Computed values

1. monoclinic Ca1 Se6 Sr5 (space group No. 12), at 600 K: r²SCAN+rVV10 wavenumber below which vibrational modes carry 50% of the heat current 60 cm-1, wavenumber below which vibrational modes carry 90% of the heat current 107 cm-1